Calculated properties

Compound & Space group & System & Functional & Remark & Result \\
\hline
monoclinic BeCdZn2S4 & Cm & V_{S}⁰ (site 6 of 8), simulation box of 32 atoms & DD-r2SCANH & - & calculated widest gap near the Fermi level 2.712 eV; calculated gap between filled and empty levels 2.712 eV \\
CuAl2-type FeGe2 & - & Co_{Ge}, site fraction 1/16 & r²SCAN & - & density of states within about 0.4 eV of the Fermi level 0.432 states/eV per atom; spin polarisation near the Fermi level -17.79 %; net spin moment of the cell 15.95 μB; largest spin moment on one atom 2.103 μB \\
MgHg4SeTe4 & Imm2 & - & LDA & doubtful: it includes the strain energy of another functional's geometry & formation energy -0.28 eV/atom \\
orthorhombic ScOF & Pnma & N_{O}, site fraction 1/16 & HSE06 & - & lattice constant a 7.294 Å; lattice constant b 3.429 Å; lattice constant c 5.385 Å; mean distance from the doped site to its 4 nearest neighbours 2.177 Å; change in volume per atom 0.658 % \\
tetragonal Fe4Pd5(110) & I4/mmm & 11.3 Å thick & HSE06 & - & calculated band gap 0.00 eV \\
Hf3Zr2Nb2N7 & R3m & Bi substituting for Nb (site 2 of 2), 25% Bi & SG4 & - & density of states within about 0.4 eV of the Fermi level 0.331 states/eV per atom \\
AsS2 & P21 & Co substituting for S (site 3 of 8), 1 in 16 & HSE06 & doubtful: it includes the strain energy of another functional's geometry & substitution energy 0.85 eV \\
monoclinic Ga5Al2P7 & Cm & P_{Al}⁰ (site 1 of 2), vs. pure elements, 42 atoms/cell & LDA & doubtful: it includes the strain energy of another functional's geometry & formation energy 3.07 eV \\
trigonal Pt4S6SeTe & P3m1 & - & HSE06+D3(BJ) & - & density of states within about 0.4 eV of the Fermi level 0.085 states/eV per atom \\
trigonal AgZn7Ga4 & P-3m1 & - & r²SCAN & - & lattice constant a 2.899 Å; lattice constant c 25.77 Å \\
hexagonal Mg3Pt3Al2 & P63/mcm & Pt_{i}⁰, vs. pure elements, 32 atoms/cell & PBEsol & - & formation energy 0.27 eV \\
HfNbInC & P-3m1 & - & r²SCAN & - & volume 16.7 Å³/atom \\
Mn2Cr3GaS8 & R-3m & Cu substituting for Mn, 1 in 4 & WC & doubtful: the moment doesn't fit the electron count, so bands are partly filled on this k-mesh & net spin moment of the cell 3.45 μB; largest spin moment on one atom 4.279 μB \\
monoclinic Ba4In4As3P & Pm & - & HSE06 & - & calculated band gap 0.00 eV \\
Cu2CdGeSe2Te2 & Fmm2 & As substituting for Te, 1 in 8 & MACE-MPA-0 (machine-learned potential) & - & substitution energy 0.54 eV \\
orthorhombic Fe2Pd3Ni7 & Cmmm & - & PBEsol & - & density 9.935 g/cm³; mean distance to the nearest neighbour 2.493 Å; lattice constant a 5.148 Å; lattice constant b 15.47 Å; lattice constant c 3.534 Å; mean distance from Fe to its 12 nearest neighbours 2.568 Å \\
tetragonal ErFe2B2(100) & I4/mmm & 3.6 Å thick & r²SCAN & doubtful: the cell isn't fully relaxed & work function 3.27 eV \\
tetragonal Mg2AgGa8 & P4/mmm & Ag_{Ga}⁰ (site 2 of 3), simulation box of 33 atoms & r²SCAN & - & density of states within about 0.4 eV of the Fermi level 0.334 states/eV per atom \\
hexagonal V5Cr(10-10) & P63/mmc & 8.5 Å thick & HSE06 & - & density of states within about 0.2 eV of the Fermi level 0.711 states/eV per atom \\
hexagonal La5Pb3S & P63/mcm & Bi_{Pb}, site fraction 1/12 & PET-OMat-S (machine-learned potential) & - & substitution energy -0.68 eV \\
tetragonal ZnCd4Se5 & I-4 & - & PBEsol & - & calculated band gap 0.58 eV \\
tavorite-type LiCoSO4F & - & - & AM05 & - & largest spin moment on one atom 2.600 μB \\
orthorhombic TiTa(100) & Cmmm & 9.3 Å thick & HSE06 & doubtful: it includes the strain energy of another functional's geometry & surface energy 2.28 J/m2 \\
orthorhombic Ru3CuAl6(010) & Amm2 & 4.3 Å thick & PBEsol & - & work function 4.69 eV \\
orthorhombic RbNa2AsO4 & I222 & - & LAK & - & calculated band gap 4.26 eV \\
orthorhombic V2FePt3(010) & Cmmm & 5.7 Å thick & r²SCAN & not the ground state & magnetic moment 1.12 μB/atom \\
TiNiCu2 & - & (001)-oriented slab, ~10 Å thick ({001} of the parent tetragonal lattice), outermost Cu replaced by Al & vdW-DF-cx & - & density of states within about 0.2 eV of the Fermi level 0.480 states/eV per atom \\
Bi4S5Se & C2/m & - & PET-OMat-S+D3(BJ) (machine-learned potential) & - & lowest optical phonon at the zone centre (negative if imaginary) 12.70 cm⁻¹ \\
orthorhombic CoPtGeSi & Pmc21 & Ga_{Co}, site fraction 1/8 & r²SCAN & - & density of states within about 0.4 eV of the Fermi level 0.276 states/eV per atom \\
rhombohedral ScSbSe3 & R3m & two-dimensional (2D) nanosheet, 1-layer-thick film & LDA & - & formation energy -0.93 eV/atom \\
tetragonal Ca2Ni4CuGe3 & P-4m2 & - & HSE06 & - & density of states within about 0.4 eV of the Fermi level 0.472 states/eV per atom \\
Mg2MnCl6 & - & Mn_{Mg}⁰ in a sheet, simulation box of 27 atoms & HSE06 & - & calculated widest gap near the Fermi level 5.027 eV; calculated gap between filled and empty levels 5.027 eV; net spin moment of the cell 20 μB; largest spin moment on one atom 4.621 μB \\